HSE06 on r²SCAN geometries gives an O atom (bonded to 3 Ga; 2.68 Å from the defect) at interstitial H (charge -1; as H on metal; nearest metals Ga at 1.6 Å, Ga at 2.3 Å, In at 2.5 Å, Ga at 3.0 Å and Ga at 3.2 Å) in a-InGaZnO<sub>4</sub> cooled at a rate of 270 × 10¹² K/s (remark: such values missed their lab check; a learned potential made the glass; usually not the lowest form at this charge) a C_Q(¹⁷O) of 6.86 MHz.